DFT results

## Cu<sub>13</sub>Pd<sub>3</sub> (space group Amm2)
DFT-r2SCAN results
share of the positive part of the expansion at 300 K that modes with a negative Grüneisen parameter cancel, by r2SCAN: 0.00 %
mean linear thermal expansion at 300 K in the full quasi-harmonic approximation by r2SCAN: 15.7 10⁻⁶/K

## chalcopyrite SnMgP<sub>2</sub>
DFT-r2SCAN results
share of the positive part of the expansion at 300 K that modes with a negative Grüneisen parameter cancel, by r2SCAN: 27 %
mean linear thermal expansion at 300 K in the full quasi-harmonic approximation by r2SCAN: 4.7 10⁻⁶/K
highest thermal expansion in any direction at 300 K by r2SCAN: 5.0 10⁻⁶/K
lowest thermal expansion in any direction at 300 K by r2SCAN: 3.7 10⁻⁶/K
thermal expansion along the least expanding axis at 300 K by r2SCAN: 3.7 10⁻⁶/K

## fergusonite NbYO<sub>4</sub>
DFT-r2SCAN results
share of the positive part of the expansion at 300 K that modes with a negative Grüneisen parameter cancel, by r2SCAN: 0.00 %
mean linear thermal expansion at 300 K in the full quasi-harmonic approximation by r2SCAN: 10.2 10⁻⁶/K
thermal pressure coefficient from 300 to 1000 K by r2SCAN: 4.59 MPa/K

## Zr<sub>7</sub>Hf (space group Immm)
DFT-r2SCAN results
share of the positive part of the expansion at 300 K that modes with a negative Grüneisen parameter cancel, by r2SCAN: 0.00 %
mean linear thermal expansion at 300 K in the full quasi-harmonic approximation by r2SCAN: 6.8 10⁻⁶/K
product of Young's modulus and the square of r2SCAN's mean linear expansion at 300 K: 5.37 J/(m³ K²)

## HfZr4N4 (space group I4/m)
DFT-r2SCAN results
share of the positive part of the expansion at 300 K that modes with a negative Grüneisen parameter cancel, by r2SCAN: 0.00 %
mean linear thermal expansion at 300 K in the full quasi-harmonic approximation by r2SCAN: 6.4 10⁻⁶/K
thermal pressure coefficient from 300 to 1000 K by r2SCAN: 4.77 MPa/K

## Zr<sub>3</sub>Hf<sub>2</sub>N<sub>4</sub> (space group P-3m1)
DFT-r2SCAN results
share of the positive part of the expansion at 300 K that modes with a negative Grüneisen parameter cancel, by r2SCAN: 2 %
mean linear thermal expansion at 300 K in the full quasi-harmonic approximation by r2SCAN: 6.6 10⁻⁶/K
thermal pressure coefficient from 300 to 1000 K by r2SCAN: 4.91 MPa/K

## larnite (Ca<sub>2</sub>SiO<sub>4</sub>)
DFT-r2SCAN results
share of the positive part of the expansion at 300 K that modes with a negative Grüneisen parameter cancel, by r2SCAN: 0.00 %
mean linear thermal expansion at 300 K in the full quasi-harmonic approximation by r2SCAN: 13.0 10⁻⁶/K
product of Young's modulus and the square of r2SCAN's mean linear expansion at 300 K: 21.3 J/(m³ K²)
expt.: linear thermal expansion coefficient 14.4 10⁻⁶/K (β, 298 to 1273 K)

## L12 YAl3 (space group Pm-3m)
DFT-r2SCAN results
share of the positive part of the expansion at 300 K that modes with a negative Grüneisen parameter cancel, by r2SCAN: 0.00 %
mean linear thermal expansion at 300 K in the full quasi-harmonic approximation by r2SCAN: 14.8 10⁻⁶/K

## Nb<sub>3</sub>Sb<sub>2</sub>Te<sub>5</sub> (space group I-43m)
DFT-r2SCAN results
share of the positive part of the expansion at 300 K that modes with a negative Grüneisen parameter cancel, by r2SCAN: 0.00 %
mean linear thermal expansion at 300 K in the full quasi-harmonic approximation by r2SCAN: 8.8 10⁻⁶/K
thermal pressure coefficient with every mode excited by r2SCAN: 2.56 MPa/K

## Ga<sub>2</sub>Mn<sub>6</sub>C (space group P4/mmm)
DFT-r2SCAN results
share of the positive part of the expansion at 300 K that modes with a negative Grüneisen parameter cancel, by r2SCAN: 0.00 %
mean linear thermal expansion at 300 K in the full quasi-harmonic approximation by r2SCAN: 12.2 10⁻⁶/K

## cubic AlP
DFT-r2SCAN results
share of the positive part of the expansion at 300 K that modes with a negative Grüneisen parameter cancel, by r2SCAN: 27 %
mean linear thermal expansion at 300 K in the full quasi-harmonic approximation by r2SCAN: 3.5 10⁻⁶/K
highest thermal expansion in any direction at 300 K by r2SCAN: 3.5 10⁻⁶/K
lowest thermal expansion in any direction at 300 K by r2SCAN: 3.5 10⁻⁶/K
thermal expansion along the least expanding axis at 300 K by r2SCAN: 3.5 10⁻⁶/K
expt.: linear thermal expansion coefficient 4.5 10⁻⁶/K (300 K)

## Ti<sub>4</sub>LaSe<sub>8</sub> (space group C2)
DFT-r2SCAN results
share of the positive part of the expansion at 300 K that modes with a negative Grüneisen parameter cancel, by r2SCAN: 10 %
mean linear thermal expansion at 300 K in the full quasi-harmonic approximation by r2SCAN: 8.8 10⁻⁶/K

## U2RhC2 (space group I4/mmm, No. 139)
DFT-r2SCAN results
share of the positive part of the expansion at 300 K that modes with a negative Grüneisen parameter cancel, by r2SCAN: 0.00 %
mean linear thermal expansion at 300 K in the full quasi-harmonic approximation by r2SCAN: 7.0 10⁻⁶/K
product of Young's modulus and the square of r2SCAN's mean linear expansion at 300 K: 6.94 J/(m³ K²)

## AlNi<sub>2</sub>Y<sub>2</sub> (space group Immm)
DFT-r2SCAN results
share of the positive part of the expansion at 300 K that modes with a negative Grüneisen parameter cancel, by r2SCAN: 0.00 %
mean linear thermal expansion at 300 K in the full quasi-harmonic approximation by r2SCAN: 13.4 10⁻⁶/K

## PrRuO3 (space group Pnma)
DFT-r2SCAN results
share of the positive part of the expansion at 300 K that modes with a negative Grüneisen parameter cancel, by r2SCAN: 0.00 %
mean linear thermal expansion at 300 K in the full quasi-harmonic approximation by r2SCAN: 5.5 10⁻⁶/K

## Rh<sub>5</sub>SrP<sub>2</sub> (space group Immm)
DFT-r2SCAN results
share of the positive part of the expansion at 300 K that modes with a negative Grüneisen parameter cancel, by r2SCAN: 0.00 %
mean linear thermal expansion at 300 K in the full quasi-harmonic approximation by r2SCAN: 12.0 10⁻⁶/K
thermal stress on silicon for each kelvin (from the expansion by r2SCAN): 2.13 MPa/K

## Ti<sub>5</sub>Si<sub>4</sub> (space group P4<sub>1</sub>2<sub>1</sub>2)
DFT-r2SCAN results
share of the positive part of the expansion at 300 K that modes with a negative Grüneisen parameter cancel, by r2SCAN: 0.00 %
mean linear thermal expansion at 300 K in the full quasi-harmonic approximation by r2SCAN: 8.4 10⁻⁶/K
mismatch between 21 × 10⁻⁶/K and the mean linear thermal expansion at 300 K by r2SCAN: 12.9 10⁻⁶/K

## hexagonal K3Bi (space group P63/mmc)
r2SCAN+rVV10 results
share of the positive part of the expansion at 300 K that modes with a negative Grüneisen parameter cancel, by r2SCAN: 9 %
adiabatic warming under pressure at 300 K by r2SCAN with dispersion forces: 25.63 K/GPa

## Zn<sub>8</sub>Cu<sub>4</sub>Y (space group I4/mmm)
DFT-r2SCAN results
share of the positive part of the expansion at 300 K that modes with a negative Grüneisen parameter cancel, by r2SCAN: 0.00 %
mean linear thermal expansion at 300 K in the full quasi-harmonic approximation by r2SCAN: 20.0 10⁻⁶/K
product of Young's modulus and the square of r2SCAN's mean linear expansion at 300 K: 34.5 J/(m³ K²)

## BeHg<sub>3</sub>Se<sub>4</sub> (space group I-42m)
DFT-r2SCAN results
share of the positive part of the expansion at 300 K that modes with a negative Grüneisen parameter cancel, by r2SCAN: 25 %
mean linear thermal expansion at 300 K in the full quasi-harmonic approximation by r2SCAN: 7.3 10⁻⁶/K
mismatch between 17 × 10⁻⁶/K and the mean linear thermal expansion at 300 K by r2SCAN: 9.95 10⁻⁶/K

## RuCa<sub>2</sub>O<sub>4</sub> (space group P2<sub>1</sub>/c)
DFT-r2SCAN results
share of the positive part of the expansion at 300 K that modes with a negative Grüneisen parameter cancel, by r2SCAN: 38 %
mean linear thermal expansion at 300 K in the full quasi-harmonic approximation by r2SCAN: 4.4 10⁻⁶/K
mismatch of the mean linear thermal expansion from 300 to 1000 K with 11 × 10⁻⁶/K by r2SCAN: 4.69 10⁻⁶/K

## EuGaSn (space group P63/mmc)
DFT-r2SCAN results
share of the positive part of the expansion at 300 K that modes with a negative Grüneisen parameter cancel, by r2SCAN: 0.00 %
mean linear thermal expansion at 300 K in the full quasi-harmonic approximation by r2SCAN: 15.4 10⁻⁶/K
product of Young's modulus and the square of r2SCAN's mean linear expansion at 300 K: 16.6 J/(m³ K²)

## InSCl (space group P2<sub>1</sub>/c)
r2SCAN+rVV10 results
share of the positive part of the expansion at 300 K that modes with a negative Grüneisen parameter cancel, by r2SCAN: 0.00 %

## Zn<sub>4</sub>YCa<sub>3</sub> (space group P4/mmm)
DFT-r2SCAN results
share of the positive part of the expansion at 300 K that modes with a negative Grüneisen parameter cancel, by r2SCAN: 0.00 %
mean linear thermal expansion at 300 K in the full quasi-harmonic approximation by r2SCAN: 19.1 10⁻⁶/K
product of Young's modulus and the square of r2SCAN's mean linear expansion at 300 K: 22.0 J/(m³ K²)